First-principles data

crystal & symmetry & method & result \\
\hline
Mg$_3$O$_8$Sn$_2$Zn & #166 & DFT-PBE & shear modulus (VRH average) 61.42 GPa; Young's modulus (Voigt–Reuss–Hill average) 161.1 GPa; highest Γ-point phonon frequency of the simulation cell 671.9 cm-1; mixing energy relative to Zn$_2$SnO$_4$ and Mg$_2$SnO$_4$ in the Fd-3m structure -1.465 meV per atom; Poisson's ratio (Voigt–Reuss–Hill average) 0.311; longitudinal sound speed in the polycrystalline material 6.634 km s⁻¹ \\
Cu$_2$InO$_{16}$ScW$_4$ & #5 & PET-OMAD-S (machine-learned potential) & shear modulus (VRH average) 49.62 GPa; Young's modulus (Voigt–Reuss–Hill average) 132.5 GPa; highest Γ-point phonon frequency of the simulation cell 840.4 cm-1; mixing energy relative to CuInW$_2$O$_8$ and CuScW$_2$O$_8$ in the C2/c structure 0.723 meV per atom; Poisson's ratio (Voigt–Reuss–Hill average) 0.335; longitudinal sound speed in the polycrystalline material 5.073 km s⁻¹ \\
AlO$_3$Ti & #161 & MACE-MPA-0 (machine-learned potential) & shear modulus (VRH average) 81.18 GPa; Young's modulus (Voigt–Reuss–Hill average) 214.2 GPa; C$_{11}$ 354.9 GPa; C$_{12}$ 187.0 GPa; C$_{13}$ 118.7 GPa; C$_{33}$ 261.1 GPa \\
CdGa$_4$MgO$_8$ & #216 & DFT-PBEsol & shear modulus (VRH average) 64.53 GPa; Young's modulus (Voigt–Reuss–Hill average) 172.2 GPa; highest Γ-point phonon frequency of the simulation cell 731.0 cm-1; mixing energy relative to MgGa$_2$O$_4$ and CdGa$_2$O$_4$ in the Fd-3m structure 12.41 meV per atom; Poisson's ratio (Voigt–Reuss–Hill average) 0.335; longitudinal sound speed in the polycrystalline material 6.659 km s⁻¹ \\
InGaSb2 & P3m1 & PET-OMAD-S (machine-learned potential) & shear modulus (VRH average) 20.95 GPa; Young's modulus (Voigt–Reuss–Hill average) 54.20 GPa; C$_{11}$ 70.84 GPa; C$_{12}$ 31.72 GPa; C$_{13}$ 24.87 GPa; C$_{33}$ 89.82 GPa \\
Al$_3$Ba$_3$GeSi$_2$ & #155 & MACE-MPA-0 (machine-learned potential) & shear modulus (VRH average) 31.17 GPa; Young's modulus (Voigt–Reuss–Hill average) 75.07 GPa; highest Γ-point phonon frequency of the simulation cell 366.2 cm-1; mixing energy relative to BaAlGe and BaAlSi in the P-6m2 structure -2.309 meV per atom; Poisson's ratio (Voigt–Reuss–Hill average) 0.204; longitudinal sound speed in the polycrystalline material 4.501 km s⁻¹ \\
Nb4CN2 & I4/mmm & PET-OMAD-S (machine-learned potential) & shear modulus (VRH average) 119.5 GPa; Young's modulus (Voigt–Reuss–Hill average) 309.6 GPa; C$_{11}$ 547.2 GPa; C$_{12}$ 115.9 GPa; C$_{13}$ 141.9 GPa; C$_{33}$ 388.2 GPa \\
ordered Hf$_{1.5}$Ti$_{0.5}$N & #38 & PET-OMat-S (machine-learned potential) & shear modulus (VRH average) 107.5 GPa; Young's modulus (Voigt–Reuss–Hill average) 271.2 GPa \\
As$_3$Ga$_4$In$_2$P$_2$Sb & #1 & PET-OMAD-S (machine-learned potential) & shear modulus (VRH average) 31.73 GPa; Young's modulus (Voigt–Reuss–Hill average) 81.06 GPa; highest Γ-point phonon frequency of the simulation cell 353.2 cm-1; mixing energy relative to InGa$_2$PAs$_2$ and InGa$_2$PSb$_2$ in the Imm2 structure 7.095 meV per atom; Poisson's ratio (Voigt–Reuss–Hill average) 0.277; theoretical Vickers hardness (H$_v$, empirical model) 4.792 GPa \\
MgCuO2 & P21/m & MACE-MPA-0+D3(BJ) (machine-learned potential) & shear modulus (VRH average) 72.17 GPa; Young's modulus (Voigt–Reuss–Hill average) 182.4 GPa; Poisson's ratio (Voigt–Reuss–Hill average) 0.264 \\
CN$_2$Ti$_3$ & #71 & PET-OMat-S (machine-learned potential) & shear modulus (VRH average) 178.6 GPa; Young's modulus (Voigt–Reuss–Hill average) 434.2 GPa \\
C$_3$NSc$_4$ & #221 & MACE-MPA-0 (machine-learned potential) & shear modulus (VRH average) 77.09 GPa; Young's modulus (Voigt–Reuss–Hill average) 198.3 GPa; highest Γ-point phonon frequency of the simulation cell 503.1 cm-1; mixing energy relative to ScN and ScC in the Fm-3m structure 55.13 meV per atom; Poisson's ratio (Voigt–Reuss–Hill average) 0.286; longitudinal sound speed in the polycrystalline material 8.241 km s⁻¹ \\